Calculated properties

rev-vdW-DF2 run on decomposition of adsorbed NiCl2 to adsorbed NiCl and adsorbed Cl on silicon-terminated NiSi2(111) with 15.6 preadsorbed silicon atoms per square nanometer, simulation cell of 1.15 nm² in the surface plane finished: Ni-Cl separation at the saddle point for the dissociating bond = 2.73 Å, magnitude of the imaginary frequency at the transition state in the rigid-slab approximation = 34 cm⁻¹, net Bader charge of the adsorbate at the transition state = -1.53 e, change in forward activation energy on including zero-point energy = 0.00 eV
HSE06 run on anatase titania [No. 141], Al replacing Ti next to F replacing O, charge +1, spin 1/2, about C1 symmetry, nucleus: O with 3 Ti at 1.92 to 1.99 Å, 2.73 Å from the atom with the most spin (remark: a lower, rearranged state exists) finished: isotropic hyperfine interaction with the oxygen-17 nucleus = -8.35 MHz, anisotropic ¹⁷O hyperfine coupling constant b (A∥ = a + 2b) = -6.13 MHz, quadrupolar coupling constant χ of oxygen-17 = -1.17 MHz, η = 0.77, ∫(ρ↑ − ρ↓) dV over the atom's Voronoi cell = 0.034 electrons, PAW-sphere s spin population of the atom = 0.001 electrons
HSE06 run on an O vacancy near the interface of SiO2 on Si(001) (model 3), 0.4 Å into the amorphous SiO2 from interface 1, at a site bonded to 2 Si (remark: one site in one model) finished: spin-only total magnetic moment of the supercell, charge state 0 = 0.00 Bohr magnetons, shortest distance between Si atoms on opposite sides of the vacancy, charge state 0 = 3.94 Å
r2SCAN+rVV10 run on clean GaN(0001)-2×2 with Ga adatoms, neutral Sb atom on N's site, 1.05 nm² cell (remark: a structure isn't fully relaxed; includes a rearrangement of the surface; its electronic state is in doubt) finished: average bond distance ⟨r⟩ to the surrounding host atoms for Sb in the second atomic plane = 2.59 Å
LAK on r2SCAN geometries run on amorphous Ga-Zn-O with Ga:Zn = 2:1, Ga atom (bonded to 4 O; 3.51 Å from the defect) at an O vacancy (charge 0; the missing O was bonded to 3 Ga; nearest metals Ga at 1.5 Å, Ga at 1.9 Å, Ga at 2.2 Å, Ga at 3.1 Å and Zn at 3.4 Å) (remark: such values missed their lab check; a learned potential made the glass; includes a lasting rearrangement of the glass) finished: ⁷¹Ga C_Q = -15.7 MHz
DD-PBE0 on r2SCAN geometries run on an extra Au atom in organosilicate glass (SiCOH) with CH2 as a quarter of its bridges, charge 0, mean over cells (remark: not checked against measurements; the glass is a bond-switching model) finished: Em (10 Å, from lowest-energy site) = 0.68 eV
BEEF-vdW + harmonic transition-state theory on rescaled rev-vdW-DF2 geometries and vibrations run on inward transport of O at the Al-terminated γ-TiAl(110) surface, indices of the four-atom cell, the most weakly bound atom of an adsorbed layer of 10.2 O atoms/nm² (7 per cell), with the others left on the surface, from its most stable site up to 2.15 Å deep to that 2.15 to 5 Å deep (remark: not checked against measurements; metastable, as a structure with another adatom moved lies lower) finished: rate constant at 200 °C expressed as log₁₀(k/s⁻¹) = -2.2, rate constant at 300 °C expressed as log₁₀(k/s⁻¹) = 0.5, rate constant at 400 °C expressed as log₁₀(k/s⁻¹) = 2.3
ωB97M-V//r2SCAN+rVV10 run on CoCl2(10-14) carrying one additional CoCl2 formula unit, reaction Co(CH3CN)* + CH3CN(g) → Co(CH3CN)2* at the added Co atom (originally bonded to 4 Cl), lateral cell area of 1.49 nm² (remark: not checked against measurements) finished: ligand-uptake reaction energy = -0.87 eV
rev-vdW-DF2 run on CO2(ads) → CO(ads) + O(ads) on the Rh(100) surface finished: O-C separation at the saddle point for the dissociating bond = 1.75 Å, magnitude of the imaginary frequency at the transition state in the rigid-slab approximation = 437 cm⁻¹, net Bader charge of the adsorbate at the transition state = -0.82 e, change in forward activation energy on including zero-point energy = -0.05 eV
HSE06 on r2SCAN geometries run on amorphous In-Zn oxide (In:Zn = 1:5), Zn atom (bonded to 4 O; 3.37 Å from the defect) at interstitial H (charge -1; as H on metal; nearest metals In at 1.8 Å, Zn at 1.8 Å, Zn at 2.8 Å, Zn at 2.9 Å and Zn at 3.0 Å) (remark: such values missed their lab check; a learned potential made the glass; usually not the lowest form at this charge) finished: ⁶⁷Zn quadrupole coupling C_Q (eQV_zz/h) = 25.0 MHz
LDA run on polar orthorhombic (Pca21) Hf0.5Zr0.5O2 with uncompensated vacancies on 1.56% of the O sites, (111) film at -2% biaxial strain, one quasi-random Hf16Zr16O63 cell, uniform polarization reversal with oxygen crossing the cation planes, through Pbcm (remark: the same calculation in r2SCAN+rVV10 missed its lab check; real films switch at far lower fields) finished: intrinsic switching field from the maximum slope of the energy path, forward = 16.7 MV/cm, Ec (intrinsic, max. path slope, backward) = 15.7 MV/cm
optB88-vdW//rev-vdW-DF2 run on the reaction Ru(dmpd)2(g) + 11 O2(g) → Ru(s) + 8 CO2(g) + 6 CO(g) + 11 H2(g), dmpd: 2,4-dimethylpentadienyl (remark: this method missed its lab check, putting depositions too far uphill) finished: reaction energy without zero-point or thermal corrections = -35.65 eV, Gibbs free energy change at 200 °C for gaseous reactants and products each at 1 bar = -45.90 eV, Gibbs free energy change at 300 °C for gaseous reactants and products each at 1 bar = -47.60 eV, Gibbs free energy change at 400 °C for gaseous reactants and products each at 1 bar = -49.33 eV
RPBE at r2SCAN's lattice run on rock-salt magnesia, B replacing Mg next to Ti replacing Mg, q = +3, point group Cs finished: average B–O bond length over 3 bonds to the defect B = 1.416 Å
harmonic transition-state theory on rev-vdW-DF2 run on the reaction SiFCH3* → SiCH3* + F* on Si-terminated Mo5Si3(110) (remark: this method missed its lab check on barriers) finished: log10 k_fwd (s⁻¹) at 200 °C = 4.6, log10 k_fwd (s⁻¹) at 300 °C = 6.0, log10 k_fwd (s⁻¹) at 400 °C = 7.0, lg(k_rev/s⁻¹) at 300 °C, site-normalised, unit coverages = 8.5
r2SCAN+rVV10 run on InF3(01-12), reaction In(OH)* + F* + H2O(g) → In(OH)2* + HF(g) at a top In atom (originally bonded to 6 F), 1.17 nm² cell (remark: not checked against measurements) finished: ligand-uptake reaction energy = 0.15 eV
optB88-vdW on rev-vdW-DF2 geometries run on pristine Ta(110), ordered monolayer of the alkyne C8H6 (R-C≡CH → RCC* + ½ H2, R = phenyl), 3.72 molecules/nm², 2 per cell (remark: not checked against measurements; noisy by about 0.05 eV) finished: work function of the bare surface = 4.99 eV
r2SCAN + Kubo-Greenwood on PBEsol geometries run on copper [No. 225], random distribution of Ir on the Cu sublattice, defect-to-lattice-site ratio 12.0:100, frozen ions, orientationally averaged finished: residual resistivity ρ0 = 68.3 μΩ·cm, residual resistivity per unit defect concentration = 5.7 μΩ cm per % of sites
PBEsol run on Re/c-TaN(100) (single adatom, clean distorted surface), non-reacted adsorption configuration (remark: the same calculation in r2SCAN+rVV10 missed its lab check; rests on an intact structure that is metastable against reacting with the surface; a soft, vacancy-free slab, unlike the real crystal) finished: single-atom adsorption strength relative to the gas-phase atom (higher = more strongly bound) = 4.99 eV
r2SCAN+rVV10 run on clean (11-20)-oriented AlN surface, neutral S atom on N's site, periodic cell with a 1.07 nm² cross section (remark: its k-points omit Γ, so the gap may be too wide; the reference has a trapped carrier, so it depends on that one's depth) finished: E_HOMO of the slab with S in the top atomic layer, referenced to the vacuum level = -3.56 eV, lowest unoccupied level of the slab with S in the top atomic layer, relative to vacuum = -2.49 eV, highest occupied level of the slab with S in the second atomic layer, relative to vacuum = -4.04 eV, LUS of the slab with S in the second atomic layer vs. E_vac = -2.44 eV
r2SCAN+rVV10 run on amorphous SiO2 with 4.1 OH per nm², loss peak (mostly the O-H stretch of hydrogen-bonded OH bonded to Si) in the infrared difference spectrum (after less before, reacting groups only, field normal to the surface, 20 cm-1 line width) of the step O-H* + SiMe3(NC4H8) → O-SiMe2(NC4H8)* + CH4, 1.5 nm² cell (remark: such values missed their lab check in r2SCAN+rVV10; one small patch, and a learned potential made the glass; the product may have lower forms) finished: harmonic frequency = 3516 cm⁻¹
PBEsol + non-self-consistent spin-orbit coupling on rescaled r2SCAN geometries run on tantalum disilicide [No. 180], unsupported Ø 0.45 nm nanowire with [10-10] axial orientation, made, Ta3Si6 per period, 9 atoms in total (remark: partly reconstructed from the ideal cut) finished: DOS at EF = 0.691 states/(eV atom)
HSE06-D3(BJ)//r2SCAN+rVV10 run on 2×1 reconstruction of the clean Ge(001) surface, reaction AsCl3(g) → AsCl2* + Cl* (dissociative adsorption; the two halves go to the two atoms of one dimer) at whichever two nearby dimer atoms give the lowest path (bare Ge and bare Ge), 2.56 nm² slab cell (remark: not checked against measurements) finished: adsorption energy before reaction, E(adsorbed) − E(separated) = -0.73 eV, reaction energy with the separated reactants as the zero of energy, to the product = -2.70 eV
r2SCAN run on H interstitial close to the Ge(001)/HfO2 interface, 3.9 Å into Ge from interface 1, upper Ge(001)/HfO2 interface, 1 Ge bonds at q = +1, 1 Ge bonds at q = -1 (remark: one site in one model; one charge is only metastable; includes a wider rearrangement of the stack; not converged with the cell's size; its depth differs with its charge; the same calculation in HSE06 missed its lab check) finished: ε(+1/0) − E_VBM, Ge = 2.53 eV, ε(+1/-1) − E_VBM, Ge = 1.30 eV
r2SCAN+rVV10 run on Mn_Mo–H_ad defect pair in a free-standing trigonal-prismatic (2H) MoTe2 monolayer (remark: the same atoms are lower as another defect; not checked against measurements) finished: binding energy (positive means attraction) for neutral defects = 0.92 eV
HSE06 on r2SCAN geometries run on a-InGaZnO4, Ga atom (bonded to 5 O; to 4 O without the defect; 3.92 Å from the defect) at interstitial H (charge -1; as H on metal; nearest metals Zn at 1.6 Å, In at 1.9 Å, Zn at 2.5 Å, Ga at 3.5 Å and Ga at 3.5 Å) (remark: such values missed their lab check; a learned potential made the glass; usually not the lowest form at this charge) finished: ⁷¹Ga C_Q = -24.6 MHz
transition-state theory on rev-vdW-DF2//r2SCAN+rVV10 run on clean GaP(001)-2×4 with mixed dimers, reaction H2S(g) → SH* + H* (dissociative adsorption; SH goes to the Ga atom and H to the P atom) at the two atoms of one dimer (bare Ga and bare P), periodic cell with a 2.36 nm² cross section (remark: r2SCAN+rVV10 missed its lab check on barriers) finished: log_10 r for barrier crossing from the gas phase (r in s⁻¹ per unoccupied site, p = 1 Torr, T = 400 °C) = 4.0, log_10 r for barrier crossing from the gas phase (r in s⁻¹ per unoccupied site, p = 1 Torr, T = 550 °C) = 3.8, log_10 r for barrier crossing from the gas phase (r in s⁻¹ per unoccupied site, p = 1 Torr, T = 700 °C) = 3.7, log10 of the first-order rate constant in s⁻¹ for barrier crossing from the adsorbed state at 400 °C = 10.6, log10 of the first-order rate constant in s⁻¹ for barrier crossing from the adsorbed state at 550 °C = 10.9, log10 of the first-order rate constant in s⁻¹ for barrier crossing from the adsorbed state at 700 °C = 11.1
G0W0@ωB97X-D3(BJ)//ωB97X-D3(BJ) run on gaseous Ru(CO)2(CNMe), name: dicarbonyl(methyl isocyanide)ruthenium (remark: not checked against measurements) finished: binding energy of occupied level 1, counted from the highest, with levels of like energy grouped = 6.3 eV, binding energy of occupied level 2, counted from the highest, with levels of like energy grouped = 7.5 eV, binding energy of occupied level 3, counted from the highest, with levels of like energy grouped = 7.7 eV, binding energy of occupied level 4, counted from the highest, with levels of like energy grouped = 8.8 eV, binding energy of occupied level 5, counted from the highest, with levels of like energy grouped = 13.1 eV, binding energy of occupied level 6, counted from the highest, with levels of like energy grouped = 13.3 eV
r2SCAN run on Ti-doped polar orthorhombic Hf0.25Zr0.75O2 (Pca2₁) with Ti on 6.25% of cation sites, 0 GPa, one Zr23Hf7Ti2O64 quasirandom supercell, spatially uniform +P to −P switching, cross-plane oxygen motion through Pbcm (remark: the same calculation in r2SCAN+rVV10 missed its lab check; real films switch at far lower fields) finished: intrinsic switching field from the maximum slope of the energy path, forward = 14.2 MV/cm, Ec (intrinsic, max. path slope, backward) = 14.2 MV/cm
r2SCAN+rVV10 run on monolayer GaS on a polar monolayer of CuBiP2S6, √3×√3 on 1×1 cells, rotated by 30°, the polar layer strained to fit, the polar layer's dipole towards GaS, which lies on its side with the Cu (remark: not checked against measurements) finished: valence band maximum relative to the vacuum above (at 0.47 of the way from Γ to M in the supercell's folded zone) = -5.979 eV, VBM weight on layer 1 from the bottom = 96 %, VBM weight on layer 2 from the bottom = 4 %, CBM energy w.r.t. the top-side vacuum level, at M of the supercell BZ = -3.755 eV, layer 1 contribution to the CBM (layers counted from the bottom) = 6 %, layer 2 contribution to the CBM (layers counted from the bottom) = 94 %
r2SCAN run on amorphous Ga-Zn-O with Ga:Zn = 5:1, Ga atom (neighbours O at 1.84, 1.86, 1.87 and 1.94 Å; nearest metal Ga at 2.97 Å; 2.35 Å from the defect) at interstitial H (charge +1; as a hydroxyl; nearest metals Ga at 2.3 Å, Ga at 2.8 Å, Ga at 2.9 Å, Zn at 2.9 Å and Ga at 3.1 Å) (remark: not checked against measurements; a learned potential made the glass; without the cell's charged background, about 0.2 eV higher per unit of positive charge; with the core hole its sign may differ) finished: Ga 1s BE shift (initial state only) vs. mean Ga BE of the defect-free film = 0.46 eV, initial-state contribution to the Ga 1s binding energy shift, referenced to the same atom with no defect present = 0.31 eV
RPBE//r2SCAN+rVV10 run on clean Si(001)-2×1, strained by +3.0% in its plane, neutral Ga atom on Si's site, 2.51 nm² cell (remark: r2SCAN+rVV10 missed its lab check; a bare dimer is flat rather than buckled in some state; a structure isn't fully relaxed; includes a rearrangement of the surface; on this stretched face a flat dimer may be lower; the reference has a trapped carrier, so it depends on that one's depth) finished: segregation energy from the ninth to the third atomic layer (under a dimer row), negative if favourable = -0.67 eV, segregation energy to the 4th atomic layer from the 9th, under a dimer row (negative = energetically favored) = -1.17 eV
r2SCAN+rVV10 run on interstitial hydrogen close to the interface of a-HfO2 on 1L MoS2, monolayer MoS2, 0.4 Å from interface 2, O CN = 1 at q = +1, Hf CN = 1 at q = -1 (remark: one site in one model; the same calculation in HSE06 missed its lab check) finished: defect effective U parameter centered on charge state 0 = -2.47 eV